DFT results

- Ca2MnPd9 [P4/mmm, #123], V(Pd)^{0} center (site 4 of 4), 24 atoms per supercell: PBEsol mean density of states in a window of roughly ±0.4 eV centred on EF 0.767 states/eV per atom, spin polarization near EF 0.13 %, total magnetization of the cell 8.739 μ_B, maximum spin magnetic moment on a single atom 3.921 μ_B
- La2ScPd4Si3 [P-4m2, #115], V(La)^{0} center, 30 atoms per supercell: PBEsol mean density of states in a window of roughly ±0.4 eV centred on EF 0.614 states/eV per atom